[r²SCAN] amorphous Ga-Zn oxide (Ga:Zn = 1:2), O atom (bonded to 3 Ga; 3.03 Å from the defect) at an O vacancy (charge 0; the missing O was bonded to 2 Ga and 1 Zn; nearest metals Zn at 1.5 Å, Ga at 1.9 Å, Ga at 2.4 Å, Zn at 3.2 Å and Zn at 3.4 Å) (remark: not checked against measurements; a learned potential made the glass; with the core hole its sign may differ): initial-state contribution to the O 1s binding energy shift from the average over O atoms in the defect-free film = 0.23 eV, initial-state O 1s core-level shift (CLS) from the same atom's binding energy in the pristine structure = 0.07 eV
[r²SCAN] amorphous Ga-Zn mixed oxide with a molar Ga-to-Zn ratio of 2:1, O atom (bonded to 1 Ga and 2 Zn; 3.58 Å from the defect) at interstitial H (charge +1; as a hydroxyl; nearest metals Ga at 2.4 Å, Zn at 2.4 Å, Ga at 2.6 Å, Ga at 3.1 Å and Ga at 3.3 Å) (remark: not checked against measurements; a learned potential made the glass; without the cell's charged background, about 0.2 eV higher per unit of positive charge; with the core hole its sign may differ): initial-state contribution to the O 1s binding energy shift from the average over O atoms in the defect-free film = -0.20 eV, initial-state O 1s core-level shift (CLS) from the same atom's binding energy in the pristine structure = 0.14 eV
[r²SCAN] amorphous In-Ga mixed oxide with a molar In-to-Ga ratio of 3:1, O atom (bonded to 4 In; 2.86 Å from the defect) at interstitial H (charge +1; as a hydroxyl; nearest metals In at 2.5 Å, In at 2.7 Å, In at 2.9 Å, In at 3.2 Å and In at 3.3 Å) (remark: not checked against measurements; a learned potential made the glass; without the cell's charged background, about 0.2 eV higher per unit of positive charge; with the core hole its sign may differ): initial-state contribution to the O 1s binding energy shift from the average over O atoms in the defect-free film = 0.29 eV, initial-state O 1s core-level shift (CLS) from the same atom's binding energy in the pristine structure = 0.01 eV
[r²SCAN] amorphous multicomponent oxide with In, Ga and Zn cations in a mole ratio of 5:1:6, O atom (bonded to 1 In, 1 Ga and 1 Zn; to 1 In, 1 Ga and 2 Zn without the defect; 1.94 Å from the defect) at an O vacancy holding one H (charge +1; as H on metal; the missing O was bonded to 2 In and 2 Zn; nearest metals Zn at 2.0 Å, In at 2.1 Å, In at 2.1 Å, Ga at 3.7 Å and Ga at 3.7 Å) (remark: not checked against measurements; a learned potential made the glass; includes a lasting rearrangement of the glass; without the cell's charged background, about 0.2 eV higher per unit of positive charge; with the core hole its sign may differ): initial-state contribution to the O 1s binding energy shift from the average over O atoms in the defect-free film = 0.18 eV, initial-state O 1s core-level shift (CLS) from the same atom's binding energy in the pristine structure = -0.01 eV